- otherwise H-covered Ge(001)-2×1, reaction CH3* + H* → CH4(g) (recombinative desorption) at facing atoms of two dimer rows (Ge-CH3 and Sn-H), 2.56 nm² cell: r2SCAN+rVV10 d(C–H) at the TS (bond formed) 1.49 Å, d(Ge–C) at the TS (bond cleaved) 2.41 Å, d(Sn–H) at the TS (bond cleaved) 1.97 Å, lower bound on ν‡ (imaginary mode, absolute value) 1108 cm⁻¹
- otherwise H-covered AlN(0001)-2×2 with N adatoms, reaction C2H5* + H* → C2H6(g) (recombinative desorption) at an adatom and the nearest rest atom (N-C2H5 and Al-H), 1.00 nm² cell: r2SCAN+rVV10 d(C–H) at the TS (bond formed) 2.08 Å, d(N–C) at the TS (bond cleaved) 3.33 Å, d(Al–H) at the TS (bond cleaved) 1.67 Å, lower bound on ν‡ (imaginary mode, absolute value) 354 cm⁻¹
- otherwise clean GaN(10-10) under −1.5% in-plane strain, reaction CH3* + H* → CH4(g) (recombinative desorption) at two bonded surface atoms (Ga-CH3 and N-H), 1.28 nm² surface cell: r2SCAN+rVV10 d(C–H) at the TS (bond formed) 1.37 Å, d(Ga–C) at the TS (bond cleaved) 2.19 Å, d(N–H) at the TS (bond cleaved) 1.46 Å, lower bound on ν‡ (imaginary mode, absolute value) 1514 cm⁻¹